Crystal & Case & Functional & Remark & Piezoelectric stress coefficient e31 [C/m²] & Piezoelectric stress coefficient e32 [C/m²] & Piezoelectric stress coefficient e15 [C/m²] & Piezoelectric stress coefficient e24 [C/m²] \\
\hline
polar orthorhombic (Pca21) HfO2 with Y on 12.5% of the cation sites, Ge on 6.25% of the cation sites and compensating vacancies on 3.12% of the O sites & stress-free, one quasi-random Hf26Y4Ge2O62 cell, single domain, axis 1 the long one and 3 along the polarization as counted from fluorite & DFT-PBEsol & not checked against measurements & -0.91 & -0.96 & 0.10 & 0.72 \\